Formula, System, Theory, Remark, "E_seg at the most stable segregation site, relative to a substitutional site in bulk HfO2 (negative if bound) [eV]"
Si substitution for Hf at the (101) twin boundary in m-HfO2, "q = 0, boundary area per solute 0.82 nm²", DD-PBE0, not checked against measurements, -1.16